cubic InP [F-43m, cubic], S_P at the In core of the 30° Shockley partial dislocation, Burgers vector 1/6⟨112⟩, line along ⟨110⟩, glide plane (111), core structure: glide set, with its core atoms paired along the line, one defect per 16.7 Å of line by DFT-r2SCAN -> distance from S to its nearest atom (in the bulk, charge +1) 2.65 Å, Löwdin charge of S (in the bulk, charge +1) -0.28 e